First-principles data

When ZrAl3-type Pd3In (space group I4/mmm, #139) is calculated with DFT (r2SCAN), the crystal density is 11.26 g/cm³, the energy above the convex hull of competing phases is -23 meV/atom, the E_coh per atom is 4.17 eV/atom and the D(EF) is 0.19 per eV per atom.